Calculated properties

At the HSE06 level, a vanadium substitutional on Si paired with a F substitutional on C in 4H-SiC [P6_3mc] (4H polytype, charge +3, spin 1/2, on the quasi-cubic site of C and the quasi-cubic site of Si, about C1 symmetry, nucleus: V with 4 C at 1.89 to 2.18 Å and 3 Si at 2.56 to 2.62 Å, part of the defect and with the most spin) (remark: transition-metal guests' couplings missed their lab check; the orbital term is left out, and may be large) shows an isotropic ⁵¹V hyperfine coupling constant of -108 MHz and a ⁵¹V anisotropic hyperfine coupling constant b (A_∥ = A_iso + 2b) of -89.7 MHz.